DFT results

AM05 predicts that Hf₃Zr₃CN₅ (Pmm2) has a density of states within about 0.4 eV of the Fermi level of 0.274 states/eV per atom.
DFT (LDA) predicts that Y₂Ir₃Ga (R3̄m) has a density of states within about 0.4 eV of the Fermi level of 0.634 states/eV per atom.
DFT-r2SCAN predicts that the point defect W_Ir in A15 V₃Ir (Pm3̄n) (1-in-8 replacement) has a density of states within about 0.4 eV of the Fermi level of 0.703 states/eV per atom.
DFT-PBEsol predicts that the point defect Al_Pd in TaPd (P4/nmm) (1-in-16 replacement) has a density of states within about 0.4 eV of the Fermi level of 0.688 states/eV per atom.
DFT-r2SCAN gives VCrFe₂ (F4̄3m) (remark: doubtful) a density of states within about 0.4 eV of the Fermi level of 0.846 states/eV per atom, a spin polarisation near the Fermi level of 53.79 %, a shear modulus (Hill average) of 112.6 GPa, a Young's modulus (Hill average) of 274.4 GPa, an elastic constant C11 of 301.8 GPa and an elastic constant C12 of 92.93 GPa.
DFT (LDA) predicts that a neutral H interstitial in CoNiAs (P-62m) (27-atom cell) has a density of states within about 0.4 eV of the Fermi level of 0.781 states/eV per atom.
r2SCAN+SOC gives the neutral point defect V_Ba (14-fold site) in Ba₅Pd₂Bi (Fmmm) (32-atom supercell) (remark: doubtful: the average over energy may be far from the value at the Fermi level itself, and can even change the other way) a density of states within about 0.4 eV of the Fermi level of 0.781 states/eV per atom.
mBEEF gives HfTaFe4 (F-43m) a density of states within about 0.4 eV of the Fermi level of 0.732 states/eV per atom, a spin polarisation near the Fermi level of -20.43 % and a largest spin moment on one atom of 2.254 μB.
HSE06+D3(BJ) predicts that the point defect Sn_S in 2H-TaS₂ (P6₃/mmc) (1-in-16 replacement) (remark: doubtful: the average over energy may be far from the value at the Fermi level itself, and can even change the other way) has a density of states within about 0.4 eV of the Fermi level of 0.318 states/eV per atom.
DFT-HSE06 gives a neutral Sc vacancy in ScGe3 (Cmcm) (32-atom cell) a density of states within about 0.4 eV of the Fermi level of 0.326 states/eV per atom.
DFT-HSE06 gives a neutral Cu vacancy in TiCu2Al (P63/mmc) (32-atom cell) a density of states within about 0.4 eV of the Fermi level of 0.355 states/eV per atom.
DFT-PBEsol gives Y₂PtAl₆Ge₄ (R3̄m) a density of states within about 0.4 eV of the Fermi level of 0.240 states/eV per atom.
DFT-PBEsol predicts that the neutral point defect P_Am in B1 AmP (32-atom supercell) has a density of states within about 0.4 eV of the Fermi level of 1.842 states/eV per atom, a spin polarisation near the Fermi level of 96.23 %, a net spin moment of the cell of 89.95 μB and a largest spin moment on one atom of 5.774 μB.
DFT-PBEsol gives ScFeAl (Amm2) a density of states within about 0.4 eV of the Fermi level of 0.825 states/eV per atom, a spin polarisation near the Fermi level of -13.45 % and a largest spin moment on one atom of 1.717 μB.
DFT-r2SCAN predicts that the point defect Cr_V in paramontroseite VO₂ (1-in-8 replacement) has a density of states within about 0.4 eV of the Fermi level of 0.339 states/eV per atom, a spin polarisation near the Fermi level of 98.78 %, a net spin moment of the cell of 9 μB and a largest spin moment on one atom of 2.439 μB.
DFT-r2SCAN predicts that SrRh₂Ga₂ (I4/mmm) has a density of states within about 0.4 eV of the Fermi level of 0.313 states/eV per atom.